Calculated properties

Q: What does HSE06 give for the (11-20) surface of Al2AsBi (space group P3m1) (8.5 Å film)?
A: The calculated band-gap energy is 1.5 eV.

Q: What does PBEsol give for O substituting for N (next to 2 Ti and 4 Zr) in ZrTiN2 (space group P2/m) (1 in 16)?
A: The lattice parameter along the a axis is 5.374 Å, the b-axis length is 3.109 Å, the unit-cell edge length c is 10.31 Å, the average distance from the dopant site to its 6 nearest neighbors is 2.293 Å and the relative change in volume per atom is 0.110 %.

Task: estimate the r2SCAN result for TiNbO₄ (space group Pc).
Answer: mean density of states in a window of roughly ±0.4 eV centred on E_F 0.514 states/eV per atom

Task: estimate the PBEsol result for a Sn-for-vanadium substitution in NbVO₅ (space group Pnma) (1-in-4 replacement).
Answer: calculated maximum gap around the Fermi energy 2.016 eV and calculated ε(lowest unoccupied) − ε(highest occupied) 0.000 eV

Task: estimate the rev-vdW-DF2 result for TiSnSSe3 (space group Pm).
Answer: mean density of states in a window of roughly ±0.4 eV centred on E_F 0.351 states/eV per atom

Q: What does WC give for Co₃Ga(0001) surface (space group P6₃/mmc) (4.0 Å thick film)?
A: The work function is 4.7 eV.

Task: estimate the vdW-DF result for CoIrSi₄(101) surface (space group P4/mmm) (12.8 Å thick film).
Answer: work function 5.0 eV

Q: What does HSEsol give for a neutral Te vacancy (next to 2 Ga and 1 V) in GaVTe4 (space group P2/m) (24-atom cell)?
A: The net spin magnetic moment per cell is 0.159 Bohr magnetons and the largest atomic spin magnetic moment is 1.891 Bohr magnetons.